orthorhombic AsS3Sb (No. 62), Bi substitutional on Sb (Bi_Sb), substituted fraction x = 1/8 by rVV10 → energy of substitution -0.2 eV